First-principles data

Q: What does binary-encounter-Bethe (BEB) theory on G0W0 levels//ωB97X-D3(BJ) give for gaseous InMe(OMe)2 (name: dimethoxo(methyl)indium) (remark: not checked against measurements)?
A: The electron-impact TICS at 10 eV is 0.0568 Å², the electron-impact TICS at 12 eV is 0.787 Å², the electron-impact TICS at 15 eV is 2.26 Å², the electron-impact TICS at 20 eV is 5.92 Å², the electron-impact TICS at 30 eV is 11.3 Å² and the electron-impact TICS at 50 eV is 16.1 Å².

Q: What does binary-encounter-Bethe (BEB) theory on Hartree-Fock orbitals with an ωB97M-V threshold give for gaseous TiCl2Br (name: bromodichlorotitanium) (remark: not checked against measurements; its ionization threshold is unsure)?
A: The electron-impact TICS at 10 eV is 0.0281 Å², the electron-impact TICS at 12 eV is 0.140 Å² and the electron-impact TICS at 15 eV is 1.68 Å².